First-principles data

| crystal | case | functional | remark | nuclear quadrupole coupling constant C_Q of ¹⁷O [MHz] |
|---|---|---|---|---|
| amorphous In-Zn oxide (In:Zn = 1:5) | O atom (bonded to 4 Zn; 2.95 Å from the defect) at an O vacancy holding one H (charge +1; as H on metal; the missing O was bonded to 1 In and 3 Zn; nearest metals Zn at 1.9 Å, Zn at 2.0 Å, In at 2.4 Å, Zn at 2.8 Å and Zn at 3.1 Å) | LAK on r²SCAN geometries | such values missed their lab check; a learned potential made the glass | 1.97 |